DFT results

Formula & Symmetry & System & Method & Remark & Result \\
\hline
MgSn2O5 & Cmcm & interstitial H & DD-RSH-CAM & - & (+1/0) defect level above the top of the valence band 5.18 eV; (+1/0) defect level below the bottom of the conduction band 0.05 eV \\
cubic indium monophosphide & F-43m & $\mathrm{P_{In}}$-$\mathrm{P_{In}}$ complex & r2SCAN & - & (+2/0) defect level above the top of the valence band 0.87 eV; (0/-2) defect level above the top of the valence band 1.04 eV \\
Ga$_2$MgBa$_2$P$_4$ & C2/m & point defect $\mathrm{Al_{Mg}}$ & HSE06 & - & (+1/0) defect level above the top of the valence band 0.90 eV; (+1/0) defect level below the bottom of the conduction band 0.01 eV \\
4H-carborundum & P6$_3$mc & $\mathrm{Si_{C}}$-$\mathrm{N_{i}}$ complex & r2SCAN & Si_C–N_i(+3) can rearrange into a lower defect; Si_C–N_i can rearrange into a lower defect & (+3/+1) defect level above the top of the valence band 0.55 eV \\
ilmenite SnTiO$_3$ & - & point defect $\mathrm{Sb_{Sn}}$ & HSE06 & further charges may be stable & (+1/0) defect level above the top of the valence band 1.36 eV; (+1/0) defect level below the bottom of the conduction band 0.53 eV \\
TmRbP$_4$O$_{12}$ & P2$_1$/c & point defect $\mathrm{Tm_{Rb}}$ & r²SCAN with HSE06 band edges & further charges may be stable; 4f levels left out & (+2/+1) defect level above the top of the valence band 4.84 eV; (+2/+1) defect level below the bottom of the conduction band 2.74 eV \\
wurtzite aluminium nitride & - & $\mathrm{O_{N}}$-$\mathrm{N_{i}}$ complex & PBE0 & O_N–N_i(+2) is lower with its parts further apart; the host may rearrange around O_N–N_i(+2); the host may rearrange around O_N–N_i(+1) & (+2/+1) defect level above the top of the valence band 1.11 eV \\
bixbyite diindium trioxide & Ia-3 & point defect $\mathrm{C_{O}}$ & r2SCAN & C_O(+6) may not be converged; the host may rearrange around C_O(+4) & (+6/+4) defect level above the top of the valence band 0.39 eV \\
sapphire (aluminum(III) oxide) & - & $\mathrm{Si_{Al}}$-$\mathrm{V_{O}}$ complex & HSE06 & Si_Al–v_O can rearrange into a lower defect & (+3/+2) defect level above the top of the valence band 3.07 eV; (+3/+2) defect level below the bottom of the conduction band 5.03 eV; (+2/+1) defect level above the top of the valence band 3.38 eV; (+2/+1) defect level below the bottom of the conduction band 4.72 eV; (+1/-1) defect level above the top of the valence band 6.29 eV; (+1/-1) defect level below the bottom of the conduction band 1.82 eV \\
TiCa$_2$O$_4$ & Pnma & point defect $\mathrm{Ca_{Ti}}$ & HSE06 & - & (+1/-1) defect level above the top of the valence band 1.68 eV; (+1/-1) defect level below the bottom of the conduction band 4.15 eV; (-1/-2) defect level above the top of the valence band 2.34 eV; (-1/-2) defect level below the bottom of the conduction band 3.49 eV \\
ZnRh2Se4 & Fd-3m & F on Se's site & r²SCAN with HSE06 band edges & further charges may be stable & (+1/0) defect level above the top of the valence band 1.08 eV; (+1/0) defect level below the bottom of the conduction band 0.25 eV \\
BaGa4O7 & Pmn21 & Pr on Ba's site & HSE06 & 4f levels left out & (+1/0) defect level above the top of the valence band 4.55 eV; (+1/0) defect level below the bottom of the conduction band 0.03 eV \\
zincblende cadmium monosulfide & F-43m & point defect $\mathrm{Ta_{i}}$ & r²SCAN with HSE06 band edges & further charges may be stable & (+3/+2) defect level above the top of the valence band 1.21 eV; (+3/+2) defect level below the bottom of the conduction band 0.90 eV; (+2/+1) defect level above the top of the valence band 1.82 eV; (+2/+1) defect level below the bottom of the conduction band 0.29 eV \\
beta-Cs$_2$I$_4$O$_{11}$ & - & point defect $\mathrm{C_{O}}$, site multiplicity 4, Wyckoff letter e, coordinates 0.06 0.75 0.72 & r²SCAN with HSE06 band edges & - & (+1/0) defect level above the top of the valence band 1.90 eV; (+1/0) defect level below the bottom of the conduction band 2.43 eV; (-1/-2) defect level above the top of the valence band 3.08 eV; (-1/-2) defect level below the bottom of the conduction band 1.25 eV \\
ZnTiF$_6$ (zinc fluorotitanate) & R-3 & point defect $\mathrm{V_{F}}$ & DD-RSH-CAM & - & (+1/0) defect level above the top of the valence band 7.52 eV; (+1/0) defect level below the bottom of the conduction band 3.23 eV; (0/-1) defect level above the top of the valence band 10.56 eV; (0/-1) defect level below the bottom of the conduction band 0.19 eV \\
Ga$_2$AuCuO$_4$ & P-6m2 & point defect $\mathrm{V_{Au}}$ & r²SCAN with HSE06 band edges & - & (0/-1) defect level above the top of the valence band 0.06 eV; (0/-1) defect level below the bottom of the conduction band 1.43 eV \\